First-principles data

At the r²SCAN+rVV10 level, a surface Ru atom (bonded to 9 Ru, and to C of the adsorbate; level with the adsorbate-free surface's top heavy atom; one of 3 alike) beside reacted ZnMe2 (split into CH3Zn (on Ru) and CH3 (on Ru)) on clean Ru(0001) surface (adsorption density 0.99 nm⁻²) (remark: other products may be lower) shows a min. Ru-Ru bond distance of 2.59 angstrom, a length of the longest ruthenium–ruthenium bond of 2.73 angstrom and a d(Ru–C_ads) of 2.28 angstrom.